Computed values

PBE+D3(BJ) run on Bi1 S3 Sb1 (#12), 2D sheet, 1 layer finished: IP = 6.16 eV
r²SCAN run on cubic mercury(II) telluride (#216) finished: ΔHf = -0.20 eV per atom [observed: formation enthalpy -33.9 kJ/mol (298 K)]
vdW-DF run on ZrTiN2 (P4/mmm), (110) surface, 8.8 Å film finished: E_vac − EF = 2.09 eV
revPBE run on ZnSiO3 (C2/m) (remark: doubtful: it includes the strain energy of another functional's geometry) finished: ΔHf = -1.85 eV per atom [observed: ZnSiO3 (orthorhombic, Pbca): formation enthalpy -1232 kJ/mol]
HSE06@PBE run on MoSeTe (P-3m1), sheet, 2 layers finished: calculated direct gap Eg,dir = 1.806 eV
PBE run on Rh2NiPtPb8 (P422) finished: electronic density of states near the Fermi level (within about 0.4 eV) = 0.628 states/eV per atom, GH = 25.01 GPa, VRH Young's modulus = 67.53 GPa, maximum zone-centre phonon frequency ω_max of the modelled cell = 140.0 cm^-1, energy relative to the composition-weighted average of RhPtPb4 and RhNiPb4 in their I422 forms = 0.867 meV/atom, Poisson's ratio (Voigt–Reuss–Hill average) = 0.350
vdW-DF run on α-cristobalite germanium(IV) oxide(001), 12.6 Å film finished: calculated band-gap energy = 2.29 eV [observed: bulk GeO2 (rutile, P42/mnm): band gap 4.68 eV]
HSE06 run on Ge1 Sb2 Se2 Te2 (#160) finished: calculated band-gap energy = 0.49 eV
PBEsol run on Ta3N5 (tritantalum pentanitride) (#63), (001) surface plane, 5.1 Å film finished: surface energy γ = 2.08 J m⁻²
SevenNet-l3i5 (machine-learned potential) run on La3 Lu1 O6 (#8) finished: lowest zone-centre optic mode frequency (negative when imaginary) = 64.54 cm^-1
r2SCAN+SOC run on C3 Ta2 Zr1 (#164) finished: electronic density of states near the Fermi level (within about 0.2 eV) = 0.274 states/eV per atom
LDA run on Li4NI (R-3m) finished: calculated maximum gap around the Fermi energy = 1.675 eV, calculated gap between the highest occupied and lowest unoccupied levels = 1.675 eV
PBE run on InAlZnO4 (R3m) finished: atomic volume = 11.6 Å^3/atom
SevenNet-l3i5 (machine-learned potential) run on MgCdZn2Te4 (Cm) finished: lowest zone-centre optic mode frequency (negative when imaginary) = 32.17 cm^-1
PBEsol run on L12 yttrium trialuminide, lead incorporated on the aluminum sublattice, 1 in 24 finished: unit cell dimension a = 4.247 Å, mean dopant–neighbour distance over the 12 closest atoms = 3.086 Å, relative variation of the volume per atom = 1.817 %
PBEsol+D3(BJ) run on hexagonal cadmium(II) selenide(11-20), 6.4 Å film finished: IP = 5.89 eV [observed: CdSe (P63mc): ionisation energy 6.65 eV]